Within DFT-LDA, a (110) film of CaPdBi (about 7 Å thick, with Sr for the outermost Ca) is found to have a workfunction of 3.48 eV. Within vdW-DF-cx, the (100) surface plane of BaCu2Si (barium copper silicide) (Pmmn) (12.5 Å slab) is found to have a workfunction of 2.97 eV. The (110) surface of MoNi2Zn (P4/mmm) (11.1 Å film) was studied in HSE06 hybrid DFT, where its workfunction equals 4.28 eV. Within optPBE-vdW, the (001) surface plane of BaAsF (Cmcm) (8.7 Å slab) is found to have a workfunction of 3.15 eV. Within PBEsol+SOC, the (100) surface of CoPtCu (I4mm) (4.0 Å film) is found to have a workfunction of 4.87 eV. Within DFT (PBEsol), the (11-20) surface plane of Au4In3Sb3 (gold indium antimonide) (P3m1) (4.6 Å slab) is found to have a workfunction of 4.35 eV. Within DFT (PBEsol), the (100) surface of Co2Ge (Pnma) (9.9 Å film) is found to have a workfunction of 4.64 eV. The (001) surface plane of intermetallic TiCoAl (Cmcm) (10.0 Å slab) was studied in MS-PBEl, where its workfunction equals 4.00 eV. Within DFT (PBEsol), the (100) surface of Mg4Rh3Cu (I4/mmm) (6.6 Å film) is found to have a workfunction of 4.35 eV. Within HSE06 hybrid DFT, the (100) surface plane of intermetallic YRhAu2 (I-4m2) (6.2 Å slab) is found to have a workfunction of 3.78 eV. Within TM, the (100) surface plane of intermetallic BaMg2Ga6 (Immm) (8.6 Å slab) is found to have a workfunction of 3.65 eV. Within DFT-LDA, the (001) surface plane of intermetallic NiAl12 (Im-3) (11.2 Å slab) is found to have a workfunction of 4.23 eV. The (010) surface plane of Hf3Zr6N (hafnium zirconium nitride) (Cmc21) (8.4 Å slab) was studied in HSE06 hybrid DFT, where its workfunction equals 3.43 eV. Within WC, the (010) surface plane of La6Co2N (lanthanum cobalt nitride) (C2/m) (3.8 Å slab) is found to have a workfunction of 1.27 eV. The (110) surface plane of intermetallic HfRhNiSn (F-43m) (6.7 Å slab) was studied in OFR2, where its workfunction equals 4.05 eV. The (010) surface plane of Zr2ZnSi (zirconium zinc silicide) (Amm2) (5.7 Å slab) was studied in vdW-DF3-opt2, where its workfunction equals 4.11 eV. Within r²SCAN+SOC, the (11-20) surface plane of TiTaNb2C3 (titanium tantalum niobium carbide) (R3m) (4.7 Å slab) is found to have a workfunction of 3.72 eV. The (010) surface plane of intermetallic ScRh6Ga5 (Cmmm) (19.2 Å slab) was studied in optB88-vdW, where its workfunction equals 5.13 eV. Within DFT (PBEsol), the (010) surface plane of intermetallic TiIr2 (Cmmm) (11.8 Å slab) is found to have a workfunction of 5.05 eV. Within r²SCAN+SOC, the (11-20) surface plane of BaYZn2Ge2 (barium yttrium zinc germanide) (P-3m1) (6.4 Å slab) is found to have a workfunction of 3.64 eV. Within DFT (PBEsol), the (100) surface plane of YPt3P (yttrium platinum phosphide) (I4mm) (4.0 Å slab) is found to have a workfunction of 4.04 eV. A (001)-oriented film of intermetallic La2Au4Ag3 (thickness t ≈ 7 Å (ordered-cell indices), Zn substitution at the outermost Au sites) was studied in HSE06 hybrid DFT, where its workfunction equals 3.57 eV. The (010) surface plane of Au4GeBi2 (P21/m) (9.2 Å slab) was studied in DFT (PBEsol), where its workfunction equals 4.66 eV. Within HSE12s, the (100) surface of SrCu2As2 (P4/nmm) (4.2 Å film) (remark: doubtful) is found to have a workfunction of 4.01 eV.